HfSnSSe3 [Pm], sheet, 1 layer; r2SCAN+rVV10; ΔE_f: -0.94 eV atom⁻¹
Ba-Sr-Pt compound Ba3SrPt3 [R-3], (0001) facet, 12.0 Å film; SG4 (remark: doubtful: it includes the strain energy of another functional's geometry); surface energy per unit area: 0.39 J m⁻²
L21 MnCo2Si, Ir substituting for Co (Ir_Co), 1 in 16; r2SCAN meta-GGA; energy of substitution: -0.13 eV
Y-Ni-Cu-Zn compound YNiCuZn [R3m], neutral Zn-site vacancy (V_Zn), 32-atom cell; r2SCAN meta-GGA; mean outward relaxation of the nearest neighbours around the defect: -0.077 angstrom; max. displacement of host atoms: 0.080 angstrom
Zr-Mn-Pd compound ZrMn2Pd9 [P4/mmm], neutral Pd-site vacancy (V_Pd) (site 3 of 4), 24-atom cell; r2SCAN meta-GGA; mean density of states in a window of roughly ±0.4 eV centred on E_F: 0.617 states/eV per atom; DOS spin polarization near E_F: -3.71 %; total spin moment m_s of the cell: 17.73 μ_B; maximum local spin moment: 4.141 μ_B
In6N2PAs3 [P1]; HISS; calculated E_gap (HOMO-LUMO): 0.196 eV
magnesium lanthanum indium silicide (Mg2LaInSi) [I4mm], Zn substituting for Mg (Zn_Mg), 1 in 10; r2SCAN meta-GGA; mean density of states in a window of roughly ±0.4 eV centred on E_F: 0.450 states/eV per atom
iron cobalt sulfide (FeCo2S4) [I41/amd], neutral antisite Fe on the Co sublattice (Fe_Co), 28-atom cell, from the pure elements; rMS-RPBEl (remark: doubtful: it includes the strain energy of another functional's geometry); formation energy E_f: 0.37 eV
scandium bismuth sulfide (Sc3BiS6) [P21/m]; PET-OMat-S (machine-learned potential); Voigt–Reuss–Hill shear modulus: 33.01 GPa; Young's modulus E in the Hill approximation: 85.39 GPa; Voigt-Reuss-Hill Poisson ratio ν_VRH: 0.293; polycrystalline longitudinal sound velocity: 5.180 km s⁻¹; speed of sound (shear waves, polycrystal): 2.801 km s⁻¹; elastic Debye temperature θ_D: 336.5 K
Ta2Pt3S2Se8 [P-1], Bi substituting for Ta (Bi_Ta), 1 in 4; rVV10; energy of substitution: 2.16 eV
manganese platinum oxide (MnPt3O8), neutral O-site vacancy (V_O) (next to 1 Mn and 2 Pt) in a sheet, 36-atom cell; HISS (remark: not the ground state); calculated largest gap near E_F: 1.657 eV; calculated E_gap (HOMO-LUMO): 1.657 eV; total spin moment m_s of the cell: 9 μ_B; maximum local spin moment: 3.178 μ_B
tetragonal LaVO4 [I41/amd], Ce substituting for V, 1 in 6; DFT (PBEsol); cell parameter a: 7.443 angstrom; unit cell dimension c: 6.655 angstrom; doped-site bond distance d_avg, averaged over the 4 nearest neighbours: 2.018 angstrom; relative change in volume per atom: 2.868 %
V-Fe-Ir compound V4Fe4Ir5 [I4/m], (100) facet, 4.7 Å film; r2SCAN meta-GGA (remark: doubtful); magnetization M: 0.73 Bohr magnetons per atom
In4NPAs2 [P-42m], Ge substituting for As (Ge_As), 1 in 8; r2SCAN meta-GGA; mean density of states in a window of roughly ±0.4 eV centred on E_F: 0.159 states/eV per atom
Mo5S7SeTe2, two-dimensional structure; DFT (PBEsol); calculated largest gap near E_F: 1.481 eV; calculated E_gap (HOMO-LUMO): 1.481 eV
ordered Sc0.5Al0.5N [P2/m], Hg substituting for Al (Hg_Al) (site 1 of 3), 1 in 8; r2SCAN meta-GGA; cell parameter a: 5.284 angstrom; length of lattice vector b: 3.088 angstrom; unit cell dimension c: 10.37 angstrom; doped-site bond distance d_avg, averaged over the 6 nearest neighbours: 2.365 angstrom; relative change in volume per atom: 4.624 %
scandium gallium aluminum nitride (ScGa2AlN4) [Pm]; PET-MAD-S 1.6 (machine-learned potential); Voigt–Reuss–Hill shear modulus: 85.00 GPa; Young's modulus E in the Hill approximation: 220.0 GPa; largest normal-mode wavenumber at the simulation cell's Brillouin-zone center: 723.4 cm-1; Voigt-Reuss-Hill Poisson ratio ν_VRH: 0.294; polycrystalline longitudinal sound velocity: 7.888 km s⁻¹; speed of sound (shear waves, polycrystal): 4.261 km s⁻¹
cobalt phosphoselenide [Pbca], (001) facet, 5.5 Å film; r2SCAN+rVV10 (remark: doubtful: it includes the strain energy of another functional's geometry); surface energy per unit area: 0.87 J m⁻²
iron nickel sulfide (FeNi2S4) [I41/amd], Ge substituting for Ni (Ge_Ni), 1 in 8; DFT (PBEsol); cell parameter a: 6.585 angstrom; unit cell dimension c: 9.313 angstrom; doped-site bond distance d_avg, averaged over the 6 nearest neighbours: 2.391 angstrom; relative change in volume per atom: 2.459 %
Ir-Sn compound IrSn4 [P4/nbm]; SCAN+rVV10; mean density of states in a window of roughly ±0.4 eV centred on E_F: 0.326 states/eV per atom
PbClBr [Pnma], Sn substituting for Pb (Sn_Pb), 1 in 8; r2SCAN+rVV10; energy of substitution: 0.77 eV
cubic perovskite RbUO3, Cs substituting for Rb (Cs_Rb), 1 in 8; Hartree-Fock; calculated E_gap (HOMO-LUMO): 13.70 eV
lanthanum carbide (LaC8) [P6/mmm], (10-11) facet, 6.3 Å film; HSE06 hybrid DFT (remark: doubtful: it includes the strain energy of another functional's geometry); surface energy per unit area: 1.41 J m⁻²
Bi3InSe6 [Cmc21], (100) surface, 11.5 Å film; HSE12s; electron affinity (EA): 3.60 eV
rubidium lithium bismuth chloride (RbLi2BiCl6) [R-3]; vdW-DF-cx; ΔE_f: -1.79 eV atom⁻¹
Pd-Au-Al compound Pd5AuAl6 [P2/m], neutral Al-site vacancy (V_Al) (next to 6 Al, 2 Au and 6 Pd), 24-atom cell, from the pure elements; HSE06 hybrid DFT (remark: doubtful: it includes the strain energy of another functional's geometry); formation energy E_f: 1.53 eV
Fe3PtNi2 [Cmmm]; DFT-LDA; magnetization M: 1.59 Bohr magnetons per atom
Ni2Si3 [P63/mmc], neutral Si vacancy (6-fold site), 40-atom cell; r2SCAN meta-GGA; mean density of states in a window of roughly ±0.4 eV centred on E_F: 0.324 states/eV per atom
Ti-Mn-In compound Ti3Mn5In [Imm2]; vdW-DF-cx; calculated VBM–CBM gap: 0.00 eV
L12 CrNi3, Mo substituting for Cr (Mo_Cr), 1 in 8; r2SCAN meta-GGA; cell parameter a: 3.538 angstrom; doped-site bond distance d_avg, averaged over the 12 nearest neighbours: 2.500 angstrom; relative change in volume per atom: 0.968 %
barium tin phosphide (Ba4SnP) [P4/mmm], (101) facet, 9.1 Å film; DFT (PBEsol); work function Φ: 1.77 eV
Ca-Sc-Zn compound CaSc2Zn9 [C2/m], (100) facet, 4.3 Å film; DFT (PBEsol); surface energy per unit area: 1.31 J m⁻²